First-principles data

r²SCAN+rVV10 run on Ni3W4(010) slab in Cm, 5.3 Å thick film (remark: doubtful: the cells may differ in a second way, such as a distortion that only some of them made, so their differences needn't come from the stated change) finished: density of states within about 0.2 eV of the Fermi energy = 0.945 states/eV per atom
PBEsol+SOC run on CuPd3Fe in Cmcm finished: net magnetic moment μ = 0.79 μ_B/atom
DFT (PBEsol) run on AlFe2Mn in I4/mmm, Zn replacing Al, site fraction 1/8 finished: ΔE_sub = 1.49 eV
hybrid DFT (HSE06) run on WZr3HfC5 in R3m, neutral Zr vacancy (site 1 of 3), 30-atom cell, chemical potentials of the pure elements (remark: doubtful: it includes the strain energy of another functional's geometry) finished: E_f = 10.38 eV
DFT (r2SCAN) run on Ag2ScY3(110) slab in P4/mmm, 5.0 Å thick film finished: mean nearest-neighbour distance = 2.974 Å, z_max − z_min of the slab's atomic positions = 2.530 Å, minimum interatomic distance = 2.943 Å
HISS+SOC run on Hg3S2Se(010) slab in Cmc21, 7.3 Å thick film finished: CBM depth below vacuum = 4.51 eV
hybrid DFT (HSE06) run on Co6TaGe6 in P6/mmm finished: density of states within about 0.4 eV of the Fermi energy = 0.284 states/eV per atom
MACE-MPA-0 (machine-learned potential) run on Ti3Pd4 in R-3, Co substituting for Pd (8-fold site), 1 in 16 finished: ΔE_sub = 0.12 eV
DFT (PBEsol) run on ferroelectric TaLiO3, Ag replacing Ta, site fraction 1/14 finished: calculated widest band gap in the vicinity of the Fermi level = 2.627 eV, calculated gap between the highest occupied and lowest unoccupied levels = 1.107 eV; vs experiment: undoped TaLiO3 (R3c): band gap 4.7 eV
DFT (r2SCAN) run on Co2La2GeSi in P4mm finished: calculated electronic band gap = 0.00 eV
DFT (PBEsol) run on Sn2Zn2Ba3 in C2/m, Cs replacing Ba (8-fold site), site fraction 1/12 finished: ΔE_sub = 1.35 eV
MACE-MPA-0+D3(BJ) (machine-learned potential) run on Al8As3Sb5 in Pm, P replacing Sb (site 2 of 4), site fraction 1/20 finished: ΔE_sub = -0.80 eV
SG4 run on MgYCu in Pbcm, In substituting for Mg, 1 in 8 finished: density of states within about 0.4 eV of the Fermi energy = 0.694 states/eV per atom
hybrid DFT (HSE06) run on Pt7Zn2 in P-31m finished: calculated electronic band gap = 0.00 eV
hybrid DFT (HSE06) run on Ti2NbIn in Fm-3m, Pb substituting for In, 1 in 8 finished: density of states within about 0.4 eV of the Fermi energy = 0.698 states/eV per atom
DFT (PBEsol) run on CdZn5S6 in R3, neutral H interstitial, 24-atom cell finished: net magnetic moment of the simulation cell (spin only) = 1 μB, largest local spin magnetic moment μ_spin = 0.147 μB
hybrid DFT (HSE06) run on Sc2Ni3Zn in P63/mmc, (10-10) surface, 4.3 Å film finished: work function Φ = 3.42 eV
DFT (r2SCAN) run on RuZrSb(110) slab in F-43m, 6.6 Å thick film finished: E_surf = 1.50 J m-2
DFT (r2SCAN) run on NiPd2RuGe2(100) slab in P42/nmc, 7.3 Å thick film finished: mean nearest-neighbour distance = 2.424 Å, z_max − z_min of the slab's atomic positions = 5.623 Å, minimum interatomic distance = 2.387 Å
DFT (PBEsol) run on RuZr2Ge2 in P4/mbm, neutral Ru self-interstitial, 30-atom host supercell finished: density of states within about 0.4 eV of the Fermi energy = 0.479 states/eV per atom
DFT (r2SCAN) run on NiCu5Pt2Fe2 in Pm finished: density of states within about 0.4 eV of the Fermi energy = 0.583 states/eV per atom, spin polarization near the Fermi level = -30.75 %, largest local spin magnetic moment μ_spin = 3.007 μB
DFT (PBEsol) run on V4AgTe8 in I-4m2, S substituting for Te (4-fold site), 1 in 16 finished: density of states within about 0.4 eV of the Fermi energy = 0.585 states/eV per atom, spin polarization near the Fermi level = 29.11 %, net magnetic moment of the simulation cell (spin only) = 12.6 μB, largest local spin magnetic moment μ_spin = 1.598 μB
DFT (r2SCAN) run on Y3Se in C2/m finished: V/N = 30.0 Å3/atom
SOGGA run on GeGa2O4 in Ama2, Sn substituting for Ga, 1 in 12 (remark: doubtful: it includes the strain energy of another functional's geometry) finished: ΔE_sub = 2.24 eV